Simulation summary

Q: What does HSE06 give for a vacancy–Fe defect pair (V_Ga–Fe_Ga) in hexagonal GaN (charge -3, spin 5/2, about C1 symmetry, nucleus: Ga with 4 N at 1.92 to 1.96 Å, 3.2 Å from the atom with the most spin, the lower in isotropic coupling's size of 2 such) (remark: the isotropic part lacks core polarization)?
A: The isotropic hyperfine parameter a(⁶⁹Ga) is 6.11 MHz and the Ga-69 dipolar hyperfine constant A_dip (A∥ = A_iso + 2A_dip) is 0.86 MHz.

Task: estimate the RPBE result for a substitutional P impurity at the Co site (P_Co) in cubic CoSi2 (#225) (remark: not checked against measurements).
Answer: ΔEf relative to the most stable P site (Co-rich limit set by E_f = 0 for a native defect) 0.97 eV, ΔEf relative to the most stable P site (Si-rich limit set by E_f = 0 for a native defect) 0.00 eV and formation energy above that of the most favorable P site, for chemical potentials at the middle of their allowed range 0.29 eV

Q: What does ωB97X-D3(BJ) give for gaseous ZrBr4 (name: zirconium tetrabromide)?
A: The ZPE correction is 0.099 eV, the lowest harmonic vibrational wavenumber is 60 cm^-1 and the highest ν_harm is 337 cm^-1.

Q: What does scalar-relativistic r2SCAN give for an isolated system of one neutral sulfur atom and one neutral zinc atom (spin treatment: unrestricted, state: lowest found)?
A: The expectation value of S² at a separation of 0.5 Å is 0.00, the expectation value of S² at a separation of 0.6 Å is 0.00, the expectation value of S² at a separation of 0.7 Å is 0.00, the expectation value of S² at a separation of 0.8 Å is 0.00, the expectation value of S² at a separation of 0.9 Å is 0.00 and the expectation value of S² at a separation of 1 Å is 0.00.